Computed values

Formula, Space group, Case, Theory, Remark, Result
HfZrO4 (HZO), "Pc, no. 7", "F_O–Sc_Hf center, polar orthorhombic phase, Hf and Zr in alternate (001) planes, charge +1, spin 1/2, on the O site with 2 Hf and 1 Zr at a mean 2.11 Å, about C1 symmetry, nucleus: Hf with 7 O at 2.02 to 2.26 Å, 3.18 Å from the atom with the most spin", PBEsol on HSE06 geometries, "a lower, rearranged state exists; the isotropic part lacks core polarization", isotropic ¹⁷⁷Hf hyperfine coupling a -2.81 MHz; axial ¹⁷⁷Hf hyperfine coupling b (A∥ = a + 2b) 0.46 MHz
MgO (magnesium oxide), -, "Li_Mg–v_O center, charge 0, spin 1/2, about C4v symmetry, nucleus: Mg with 5 O at 2.04 to 2.12 Å, 3.12 Å from the atom with the most spin, mean of 4 alike", r2SCAN on HSE06 geometries, -, quadrupole coupling eQVzz/h of ²⁵Mg 6.32 MHz; net spin on the atom (in its Voronoi cell) 0.127 electrons
4H-silicon carbide, -, "P_Si–F_i center, 4H polytype, charge +1, spin 1/2, on the quasi-cubic site of Si, about C1 symmetry, nucleus: F with 1 Si at 1.64 Å, part of the defect, 2.02 Å from the atom with the most spin", HSE06, this charge is never the stable one; in a test radical the isotropic part was over 25% off the all-electron value, principal ¹⁹F hyperfine value (smallest in size) 553 MHz; principal ¹⁹F hyperfine value (middle in size) 554 MHz; principal ¹⁹F hyperfine value (largest in size) 1008 MHz; core-polarization part of the isotropic ¹⁹F hyperfine coupling -94.0 MHz
HBr on α-quartz SiO2(10-10) bearing 7.6 vicinal silanols per nm², -, "not dissociated, surface concentration 0.76E14 cm-2", r2SCAN+rVV10, -, net Bader charge on the adsorbate -0.01 e; vacuum level shift on adsorption 0.13 eV